First-principles data

| Compound | Symmetry | System | Functional | Remark | VBM depth below vacuum [eV] |
|---|---|---|---|---|---|
| (11-20) trigonal MgGeN2 surface | P3m1, no. 156 | thickness t = 16.0 Å | PBE | - | 4.59 |
| (010) orthorhombic SnSiO4 surface | Cmmm, no. 65 | thickness t = 6.5 Å | r2SCAN | - | 7.84 |
| GaInSSe | - | two-dimensional (2D) nanosheet | PBE | doubtful | 6.04 |
| TiVO4 | Cmmm | (010) surface, 6.6 Å film | vdW-DF2 | - | 5.67 |